Calculated properties

r²SCAN gives Lu2ZrTiO7 [Imma, orthorhombic] a hole mass (harmonic mean over directions) of 1.131 m_e and a median energy of the optical transitions of 8.236 eV. HSE gives a (001)-oriented MgAgCu surface [P4/nmm, tetragonal] (10.0-Å-thick slab) a density of states within about 0.2 eV of the Fermi level of 0.289 states/eV per atom. DFT-LDA predicts that Mo2P3 [P-6m2, hexagonal] has a density of states within about 0.4 eV of the Fermi level of 0.219 states/eV per atom. DFT-LDA gives Ba5Zn4Ga [P4/mmm, tetragonal] a density of states within about 0.2 eV of the Fermi level of 0.638 states/eV per atom. AM05 predicts that a film, in (001) orientation, of MgV5Ru6 (film thickness ~13 Å, {110}-oriented with respect to the parent cubic axes, Os in place of the outermost Ru) has a work function of 4.7 eV. r2SCAN+D3(BJ)-ATM predicts that Re substituting for Zn in Ag2ZnSiO4 [Pc] (1 in 4) (remark: doubtful: it includes the strain energy of another functional's geometry) has a substitution energy of 3.7 eV. SOGGA predicts that the (10-10) surface of CaPt2 [P63/mmc] (9.3 Å film) has a work function of 3.3 eV. r²SCAN predicts that FePt2Zn [P4/mmm, tetragonal] has a lattice constant a of 2.796 Å and a lattice constant c of 7.178 Å. r²SCAN gives Si_Ga (next to 1 Ga and 3 Se) in In2Ga2Se3Te [P1, triclinic] (on 1 of 8 sublattice sites) a calculated widest gap near the Fermi level of 0.730 eV and a calculated gap between filled and empty levels of 0.000 eV. MS0 gives a (010)-oriented Mg2GeSiO6 surface [P21/c, monoclinic] (5.0-Å-thick slab) (remark: doubtful: it includes the strain energy of another functional's geometry) a surface energy of 1.2 J/m2. HSE gives neutral Va_V in NbVAl2 [P4/mmm, tetragonal] (32-atom cell, chemical potentials of the pure elements) (remark: doubtful: it includes the strain energy of another functional's geometry) a defect formation energy of 1.3 eV. GAM predicts that VFe2Sn3 [Cmmm] has a density of states within about 0.4 eV of the Fermi level of 0.792 states/eV per atom, a spin polarisation near the Fermi level of -4.43 % and a largest spin moment on one atom of 2.585 μB. r2SCAN+rVV10 gives a (100)-oriented Hf2TaSi2 surface [P4/mbm, tetragonal] (6.8-Å-thick slab) a surface energy of 3.0 J/m2. r²SCAN predicts that the (010) surface of Ca2AlSi [Amm2] (19.9 Å film) has a work function of 3.4 eV. HSE predicts that a film, in (110) orientation, of YScAuAg (~10 Å thick, outermost Ag replaced by Zn) has a calculated band gap of 0.0 eV. GGA-PBEsol gives neutral v_Po in rhombohedral Po (32-atom cell, chemical potentials of the pure elements) a defect formation energy of 0.6 eV.